V2ReCuAs2 (Imma, no. 74) was studied in PET-MAD-S 1.6 (machine-learned potential), where its maximum zone-centre phonon frequency ω_max of the modelled cell equals 343.4 cm-1.
Within HSE, SrCo3Al2 (P6/mmm, no. 191) (remark: doubtful) is found to have a maximum zone-centre phonon frequency ω_max of the modelled cell of 355.3 cm-1.
Within r²SCAN, ordered Hg0.75Zn0.25Se0.25S0.25Te0.5 (Amm2, no. 38) is found to have a maximum zone-centre phonon frequency ω_max of the modelled cell of 231.3 cm-1 and a ΔE_mix vs. Amm2 Hg3ZnSe2Te2 and Amm2 Hg3ZnS2Te2 of -3.351 meV/atom.
ZnIn3PTe2Se2 (P1, no. 1) was studied in GGA-PBEsol, where its maximum zone-centre phonon frequency ω_max of the modelled cell equals 323.7 cm-1 and its ΔE_mix vs. P1 ZnIn3PTe4 and P1 ZnIn3PSe4 equals 5.788 meV/atom.
indium monophosphide (Cmc21, no. 36) was studied in r²SCAN, where its maximum zone-centre phonon frequency ω_max of the modelled cell equals 332.1 cm-1.
Cs2TlTaSe4 (I-42m, no. 121) was studied in GGA-PBEsol, where its maximum zone-centre phonon frequency ω_max of the modelled cell equals 273.5 cm-1.
cotunnite-type zirconium oxide (Pnma, no. 62) was studied in r²SCAN, where its maximum zone-centre phonon frequency ω_max of the modelled cell equals 691.4 cm-1.
SnPb3S3Se (Cm, no. 8) was studied in r²SCAN, where its maximum zone-centre phonon frequency ω_max of the modelled cell equals 217.3 cm-1.
InGa3AsN3 (Pm, no. 6) was studied in GGA-PBEsol, where its maximum zone-centre phonon frequency ω_max of the modelled cell equals 594.0 cm-1 and its ΔE_mix vs. Pm InGa3As4 and Pm InGa3N4 equals 152.6 meV/atom.
SrCa2Se3 (P-3m1, no. 164) was studied in GGA-PBEsol (remark: doubtful: it relaxed to a cell whose proportions differ from the given one's by over 8%), where its maximum zone-centre phonon frequency ω_max of the modelled cell equals 250.1 cm-1.
Within HSE, Tl2SBr3Cl3 (Fmm2) is found to have a maximum zone-centre phonon frequency ω_max of the modelled cell of 328.1 cm-1.
CsRbHfBr4I2 (Cm) was studied in PET-MAD-S 1.6 (machine-learned potential), where its maximum zone-centre phonon frequency ω_max of the modelled cell equals 196.9 cm-1.
WSe2O (P4/mmm) was studied in PET-OMAD-S (machine-learned potential), where its maximum zone-centre phonon frequency ω_max of the modelled cell equals 810.4 cm-1.
RbLiMgSe2 (I-4m2, no. 119) was studied in r²SCAN, where its maximum zone-centre phonon frequency ω_max of the modelled cell equals 422.7 cm-1.
SbSF (Pnma, no. 62) was studied in rVV10, where its maximum zone-centre phonon frequency ω_max of the modelled cell equals 328.7 cm-1.
LaAu2Si2 (Fmmm, no. 69) was studied in PET-OMat-S (machine-learned potential), where its maximum zone-centre phonon frequency ω_max of the modelled cell equals 396.1 cm-1.
Li2CdSiSe3Te (Cm, no. 8) was studied in HSE, where its maximum zone-centre phonon frequency ω_max of the modelled cell equals 436.0 cm-1.
Within GGA-PBEsol, Ta5Si (P2/m, no. 10) (remark: doubtful: the cells may differ in a second way, such as a distortion that only some of them made, so their differences needn't come from the stated change) is found to have a maximum zone-centre phonon frequency ω_max of the modelled cell of 303.9 cm-1.
InAlSe2 (C2/c) was studied in MACE-MPA-0 (machine-learned potential), where its maximum zone-centre phonon frequency ω_max of the modelled cell equals 380.9 cm-1.
Ru5Ge (P2/m, no. 10) was studied in PET-OMat-S (machine-learned potential), where its maximum zone-centre phonon frequency ω_max of the modelled cell equals 237.7 cm-1.
As4SOSe4 (Cm, no. 8) was studied in MACE-MPA-0+D3(BJ) (machine-learned potential), where its maximum zone-centre phonon frequency ω_max of the modelled cell equals 547.4 cm-1.
Within r²SCAN, ordered NiSn1.25Ge0.75 (P-43m, no. 215) is found to have a maximum zone-centre phonon frequency ω_max of the modelled cell of 217.9 cm-1 and a ΔE_mix vs. Fm-3m NiSn2 and Fm-3m NiGe2 of 38.41 meV/atom.
Mg3ZnTe4 (Pmm2) was studied in r²SCAN, where its maximum zone-centre phonon frequency ω_max of the modelled cell equals 279.5 cm-1.
antimony selenide bromide (P3m1, no. 156) was studied in r2SCAN+D3(BJ), where its maximum zone-centre phonon frequency ω_max of the modelled cell equals 213.8 cm-1.